Computed values

Compound & Space group & Functional & Remark & Energy relative to the composition-weighted average of ZnAlNO and ZnInNO in their Pca21 forms [meV/atom] \\
\hline
triclinic ordered ZnAl₀.₂₅In₀.₇₅NO & P1 & N12-SX & doubtful: it includes the strain energy of another functional's geometry & 15.20 \\